Ta5Pd [Cmmm], (010) surface, 20.2 Å film | DFT (r2SCAN) | D(E) averaged from about 0.2 eV below to about 0.2 eV above E_F: 0.972 states/eV per atom
CoTi₂, (001) surface slab, approximately 10 Å thick, {100} in cubic notation, with zirconium replacing the outermost titanium | hybrid DFT (HSE06) | D(E) averaged from about 0.2 eV below to about 0.2 eV above E_F: 0.517 states/eV per atom | spin polarization near the Fermi level: 14.49 % | maximum atom-resolved spin moment: 1.639 μ_B
Ta₄N₅, (100) surface slab, ~14 Å thick | HSEsol | D(E) averaged from about 0.2 eV below to about 0.2 eV above E_F: 0.218 states/eV per atom
Au₃Pt, (110) surface slab, approximately 8 Å thick, {100} in cubic notation, with iron replacing the outermost gold | DFT (r2SCAN) | D(E) averaged from about 0.2 eV below to about 0.2 eV above E_F: 0.812 states/eV per atom | spin polarization near the Fermi level: -70.77 % | maximum atom-resolved spin moment: 3.413 μ_B
RuTa₂(110) surface [P4/mmm], t_film = 9.0 Å | r²SCAN+SOC | D(E) averaged from about 0.2 eV below to about 0.2 eV above E_F: 0.859 states/eV per atom
ReCsCl₆(112̄0) surface [R3̄], t_film = 9.3 Å | DFT-LDA | D(E) averaged from about 0.2 eV below to about 0.2 eV above E_F: 0.733 states/eV per atom | spin polarization near the Fermi level: 99.68 % | maximum atom-resolved spin moment: 1.326 μ_B
ZnW₄Ta₅, (101) surface slab, around 13 Å thick, {510} surface in the parent cubic setting | hybrid DFT (HSE06) | D(E) averaged from about 0.2 eV below to about 0.2 eV above E_F: 0.489 states/eV per atom
SrRhPdP2 [I-4m2], (100) surface, 8.3 Å film | hybrid DFT (HSE06) | D(E) averaged from about 0.2 eV below to about 0.2 eV above E_F: 0.331 states/eV per atom
Al₅Co₄V [P4/mmm] | DFT (PBEsol) | D(E) averaged from about 0.2 eV below to about 0.2 eV above E_F: 0.479 states/eV per atom
Al₂AgMgSr(010) surface [Imm2], t_film = 9.0 Å | hybrid DFT (HSE06) (remark: doubtful) | D(E) averaged from about 0.2 eV below to about 0.2 eV above E_F: 0.486 states/eV per atom
GaZnAg₃Mg(100) surface [P2₁/m], t_film = 22.2 Å | DFT (r2SCAN) | D(E) averaged from about 0.2 eV below to about 0.2 eV above E_F: 0.287 states/eV per atom
Cu₄NiPtCo₂(112̄0) surface [P3m1], t_film = 3.8 Å | HISS | D(E) averaged from about 0.2 eV below to about 0.2 eV above E_F: 0.189 states/eV per atom | spin polarization near the Fermi level: -7.65 % | maximum atom-resolved spin moment: 2.019 μ_B
Al₂Ga₂Mn₃(100) surface [C2/m], t_film = 12.1 Å | hybrid DFT (HSE06) | D(E) averaged from about 0.2 eV below to about 0.2 eV above E_F: 0.402 states/eV per atom | spin polarization near the Fermi level: -43.63 % | maximum atom-resolved spin moment: 4.113 μ_B
GaCuAu₄(010) surface [Cmmm], t_film = 10.9 Å | r²SCAN+D3(BJ)-ATM | D(E) averaged from about 0.2 eV below to about 0.2 eV above E_F: 0.334 states/eV per atom
Cu₅Co₂ [Immm] | r²SCAN+rVV10 | D(E) averaged from about 0.2 eV below to about 0.2 eV above E_F: 0.519 states/eV per atom | spin polarization near the Fermi level: -48.77 % | maximum atom-resolved spin moment: 1.943 μ_B
In₂PdLa₃Mg₃(101̄0) surface [P6̄2m], t_film = 6.6 Å | BEEF-vdW (remark: doubtful) | D(E) averaged from about 0.2 eV below to about 0.2 eV above E_F: 1.465 states/eV per atom
La2YSb2 [P4/mbm] | DFT (r2SCAN) | D(E) averaged from about 0.2 eV below to about 0.2 eV above E_F: 1.009 states/eV per atom
Ag₂Sc₂C [R3̄m] | optB86b-vdW | D(E) averaged from about 0.2 eV below to about 0.2 eV above E_F: 0.465 states/eV per atom
NiFe₃Mn(100) surface [I4mm], t_film = 9.7 Å | DFT (r2SCAN) | D(E) averaged from about 0.2 eV below to about 0.2 eV above E_F: 0.707 states/eV per atom | spin polarization near the Fermi level: -56.02 % | maximum atom-resolved spin moment: 4.056 μ_B
L21 InPd₂Sc | DFT (PBEsol) | D(E) averaged from about 0.2 eV below to about 0.2 eV above E_F: 0.493 states/eV per atom | mean carrier speed at the Fermi energy: 6.401 10⁵ m/s
Nb₄B₂SnAs(112̄0) surface [P6̄m2], t_film = 6.6 Å | DFT (r2SCAN) | D(E) averaged from about 0.2 eV below to about 0.2 eV above E_F: 0.551 states/eV per atom
rock-salt gadolinium monobismuthide(001) surface, t_film = 12.6 Å | hybrid DFT (HSE06) (remark: doubtful) | D(E) averaged from about 0.2 eV below to about 0.2 eV above E_F: 0.079 states/eV per atom | spin polarization near the Fermi level: 50.33 %
Zn₃Mg₆Sr₂(101̄0) surface [P6̄2m], t_film = 14.7 Å | WC (remark: doubtful) | D(E) averaged from about 0.2 eV below to about 0.2 eV above E_F: 0.607 states/eV per atom
AlNi₄Hf₂Mg(101̄0) surface [P3̄m1], t_film = 3.6 Å | DFT (r2SCAN) | D(E) averaged from about 0.2 eV below to about 0.2 eV above E_F: 0.695 states/eV per atom